Simulation summary

Calculations on Ge1 Os4 P3 Sr2 (Amm2) (external pressure of 12 GPa) with r2SCAN meta-GGA yield a computed VBM–CBM gap of 0.00 eV.

With PET-OMat-S (machine-learned potential), we obtain for Mn1 Pt2 Zr1 (Pmmm) ((001)-plane biaxial strain: +1%, cell clamped out of plane) (remark: not the ground state) a strain energy per atom of 2.594 meV/atom and an average in-plane normal stress (+ tensile, − compressive) of 2.589 GPa.

With r2SCAN meta-GGA, we obtain for SnGe6Se3S2Te2 (Imm2) (at 4 GPa) a distance from sulfur to the furthest atom in its first coordination sphere of 3.020 angstrom and a relative volume change of -8.801 %.

With OFR2, we obtain for Ir2 Mg1 Sn2 (P4/nmm) an average volume per atom of 20.1 Å3/atom.